DFT results

O substituting for N in Ti4N2AsSb (P-6m2) (1 in 8) was studied in DFT (PBEsol), where its density of states within about 0.4 eV of the Fermi energy equals 0.521 states/eV per atom.
Within DFT-LDA, a H_i^{0} center in VSi2 (vanadium disilicide) (No. 139) (periodic cell with 27 atoms) is found to have a density of states within about 0.4 eV of the Fermi energy of 0.398 states/eV per atom.
Ge substituting for Si in La3FeAl3Si2 (P31m) (1 in 6) was studied in HISS, where its density of states within about 0.4 eV of the Fermi energy equals 0.328 states/eV per atom.
A Va_Co^{0} center (16-fold site) in intermetallic HfCo5 (No. 216) (periodic cell with 24 atoms) was studied in DFT (PBEsol), where its density of states within about 0.4 eV of the Fermi energy equals 1.368 states/eV per atom, its spin polarisation near the Fermi level equals -59.04 %, its net spin magnetisation per cell equals 23.26 Bohr magnetons and its maximum spin magnetic moment on a single atom equals 1.668 Bohr magnetons.
Within r²SCAN+SOC, rock-salt ScSe (Fm-3m) is found to have a density of states within about 0.4 eV of the Fermi energy of 0.619 states/eV per atom.
A Zn_Pt center in intermetallic MnPtNi2 (No. 119) (substitution level 1/8) was studied in r2SCAN meta-GGA, where its density of states within about 0.4 eV of the Fermi energy equals 0.883 states/eV per atom, its spin polarisation near the Fermi level equals -42.88 %, its net spin magnetisation per cell equals 9.666 Bohr magnetons and its maximum spin magnetic moment on a single atom equals 3.840 Bohr magnetons.
ScPdSi (P31m) was studied in BEEF-vdW, where its density of states within about 0.4 eV of the Fermi energy equals 0.551 states/eV per atom.
Within HSE06 hybrid DFT, a neutral Au vacancy (site 3 of 3) in Ca6Au5Cu (Cmmm) (36-atom cell) is found to have a density of states within about 0.4 eV of the Fermi energy of 0.561 states/eV per atom.
Within r2SCAN meta-GGA, a Pt_Mn^{0} center in intermetallic Mn2PtNi5 (No. 55) (periodic cell with 32 atoms) is found to have a density of states within about 0.4 eV of the Fermi energy of 0.647 states/eV per atom, a spin polarisation near the Fermi level of -40.28 %, a net spin magnetisation per cell of 42.1 Bohr magnetons and a maximum spin magnetic moment on a single atom of 3.775 Bohr magnetons.
A Hf_Sr center in strontium silver copper antimonide (SrAgCu2Sb2) (No. 164) (substitution level 1/4) was studied in r²SCAN+D3(BJ)+SOC, where its density of states within about 0.4 eV of the Fermi energy equals 0.279 states/eV per atom.
Pt substituting for Ni (5-fold site) in Sr2CuNi3Sb4 (C222) (1 in 9) was studied in MS1, where its density of states within about 0.4 eV of the Fermi energy equals 0.459 states/eV per atom.
MnFeCo2Ni4 (C2/m) was studied in r2SCAN meta-GGA, where its density of states within about 0.4 eV of the Fermi energy equals 0.689 states/eV per atom, its spin polarisation near the Fermi level equals -52.66 % and its maximum spin magnetic moment on a single atom equals 3.403 Bohr magnetons.